Calculated properties

AcIrGaSn₂ (110) surface (Cmcm); RPBE; CH₃ adsorption energy using the revised PBE functional of Hammer, Hansen and Nørskov: 0.67 eV; C adsorption energy (RPBE): 3.33 eV; C adsorption energy minus CH₃ adsorption energy (RPBE): 2.66 eV
IrSnSb (111) surface (F4̄3m); RPBE; CH₃ adsorption energy using the revised PBE functional of Hammer, Hansen and Nørskov: 0.89 eV
Ni₃RhAs₈ (110) surface (P2/m); RPBE; CH₃ adsorption energy using the revised PBE functional of Hammer, Hansen and Nørskov: 0.54 eV; C adsorption energy (RPBE): 3.80 eV; C adsorption energy minus CH₃ adsorption energy (RPBE): 3.26 eV
Co₂NiGa₃ (010) surface (Cmmm); RPBE; CH₃ adsorption energy using the revised PBE functional of Hammer, Hansen and Nørskov: 1.42 eV